First-principles data

NiCo$_5$Ge$_3$ (space group Pnma) by r2SCAN → computed band gap 0.00 eV
KBa5Hf4RuTcO18 (space group P2/m) by r2SCAN → computed band gap 0.21 eV
ScBO$_3$ (space group P2$_1$) by HSE06 → computed band gap 5.97 eV
Mn$_3$ZnCu$_2$O$_8$ (space group P4$_3$32) by HSE06+D3 → computed band gap 1.28 eV